Simulation summary

PBEsol+D3 gives stishovite (silica) (P4₂/mnm) (remark: doubtful: it includes the strain energy of another functional's geometry) a ΔE (vs. C2/c phase) of -21.27 meV atom⁻¹. DFT-PBE gives ilmenite-type magnesium metagermanate (remark: doubtful: it includes the strain energy of another functional's geometry) a ΔE (vs. C2/c phase) of -27.65 meV atom⁻¹. MACE-MPA-0 (machine-learned potential) gives ferroelectric lithium tantalate (R3c) (starting from the monoclinic Cc structure) a ΔE (vs. C2/c phase) of -52.17 meV atom⁻¹. PW91 gives alpha-quartz germanium dioxide (P3₂21) a ΔE (vs. C2/c phase) of -31.30 meV atom⁻¹. MACE-MPA-0 (machine-learned potential) predicts that Hf₂N₂O (C2/m) has a ΔE (vs. C2/c phase) of 19.82 meV atom⁻¹.